First-principles data

When As4S3Se3 [Cm] (-2.25% biaxial strain in the (100) plane) is calculated with PBE+D3(BJ), the distance from As to its farthest first-shell neighbor is 2.777 Å and the strain perpendicular to the (100) plane is 1.604 %.

When ordered NbAs$_{0.5}$P$_{0.5}$ [Imm2] ((100) in-plane biaxial strain of +1%) is calculated with PBEsol, the distance from As to its farthest first-shell neighbor is 2.620 Å and the strain perpendicular to the (100) plane is -0.833 %.

When ordered InP$_{0.25}$As$_{0.75}$ [Cmm2] is calculated with PBE, the distance from As to its farthest first-shell neighbor is 2.678 Å.

When Al$_{2}$In$_{2}$NAs$_{3}$ [Pm] (uniaxial strain ∥ [100]: -1.2%) is calculated with LDA, the distance from As to its farthest first-shell neighbor is 2.644 Å and the average transverse strain is 0.423 %.

We ran PBE on GaBAsSb [Pmm2] (uniaxial strain ∥ [100]: +3%) and found that its distance from As to its farthest first-shell neighbor is 2.450 Å and its average transverse strain is -0.538 %.

When ThCr2Si2-type Pd$_{2}$BaAs$_{2}$ (ε$_{biax}$ = +3.6% in the (001) plane, all other strains zero) is calculated with PBEsol (remark: doubtful), the distance from As to its farthest first-shell neighbor is 2.855 Å.

We ran PBE+D3(BJ) on As2Sb2SeTe5 [Pm] (+1% biaxial strain in the (001) plane) and found that its distance from As to its farthest first-shell neighbor is 3.107 Å and its strain perpendicular to the (001) plane is -1.092 %.

We ran PBE on laffittite (HgAgAsS$_{3}$) ((001) in-plane biaxial strain of -0.5%) and found that its distance from As to its farthest first-shell neighbor is 2.327 Å and its strain perpendicular to the (001) plane is 0.454 %.